Simulation summary

With r2SCAN meta-GGA, we obtain for Zr13N15 (C2/m) a bulk modulus of 231 GPa.
With r²SCAN+rVV10, we obtain for Li$_3$TlF$_6$ (P2$_1$/c) a formation energy of -2.69 eV/atom.
With r²SCAN+rVV10, we obtain for CsThCuPo$_3$ (P2$_1$/m) (remark: with spin-orbit coupling) an energy above competing phases of 61 meV/atom.
Calculations on the (021) surface of Sr$_4$GeN$_4$ (C2/c) with r2SCAN meta-GGA yield an ionization energy of 1.86 eV.
With r2SCAN meta-GGA, we obtain for CuAl$_2$PN$_4$ (Pmn2$_1$) a volume of 10.0 Å³/atom.
With r2SCAN meta-GGA, we obtain for V5Mn4Fe2 (I4/mmm) a shear modulus of 98 GPa and a Young's modulus of 224 GPa.
Calculations on the neutral nitrogen vacancy in ZnHfN$_2$ (P3m1) (N-rich limit) with r2SCAN meta-GGA yield a formation energy of 3.48 eV.
With r²SCAN+rVV10, we obtain for Ba3Ni2C6 (R-3m) a volume of 20.1 Å³/atom.
Calculations on SrNiO$_3$ (Pnma) with HSE06 hybrid DFT yield a theoretical band gap of 3.23 eV.
With r2SCAN meta-GGA, we obtain for TlNbO$_4$ (C2/c) a formation energy of -1.99 eV/atom.
With r2SCAN meta-GGA, we obtain for the (215) surface of Ta2Nb3Re5 (P4/mmm) a work function of 4.05 eV.
With r2SCAN meta-GGA, we obtain for MgHfZr$_2$N$_4$ (P4$_2$/mmc) a shear modulus of 181 GPa and a Young's modulus of 437 GPa.
Calculations on Zr$_2$VW$_2$ReO$_{16}$ (P1) with r²SCAN+rVV10 yield a bulk modulus of 112 GPa.
Calculations on the (310) surface of Fe2Pd5Pt2 (Cm) with RPBE yield an adsorption energy of O by RPBE of 0.45 eV.
With r²SCAN+rVV10, we obtain for the (010) surface of EuMgHg$_{10}$Se$_4$S$_8$ (P1) a surface energy of 0.34 J/m2.
Calculations on the (101) surface of Hf$_3$BO (Pnma) with r2SCAN meta-GGA yield a surface energy of 2.29 J/m2.
Calculations on CsRbAl6O4N4 (C222) with r²SCAN+rVV10 yield a volume of 12.5 Å³/atom.
Calculations on the (110) surface of Ca$_2$GaPN$_4$ (I$\bar{4}$) with r2SCAN meta-GGA (remark: may be polar) yield a surface energy of 1.63 J/m2.
With r2SCAN meta-GGA, we obtain for kesterite Cu$_2$MgSnSe$_4$ a bulk modulus of 59 GPa.
Calculations on Mg$_4$Al$_6$O$_{12}$Te (I$\bar{4}$3m) with r2SCAN meta-GGA yield a net magnetic moment of 0.00 μB/atom.
With r2SCAN meta-GGA, we obtain for the (110) surface of YAgHfSe4 (P4122) an ionization energy of 5.68 eV.
With r2SCAN meta-GGA, we obtain for the (111) surface of ThNiGe$_2$ (Cmcm) (treated as non-magnetic) a surface energy of 1.28 J/m2.
Calculations on the (111) surface of Li$_4$Zn$_5$Ga$_2$SiAs$_8$ (P$\bar{4}$2m) with r2SCAN meta-GGA (remark: may be polar) yield a surface energy of 0.71 J/m2.
With r²SCAN+rVV10, we obtain for paraelectric LiNbO$_3$ a shear modulus of 103 GPa and a Young's modulus of 255 GPa. In the lab, LiNbO3 (R3c) shows a Young's modulus of 170 GPa. In the lab, LiNbO3 (trigonal, R3c) shows a shear modulus of 66.86 GPa (single crystal, 298 K, Hill average of single-crystal constants, adiabatic, ultrasonic pulse).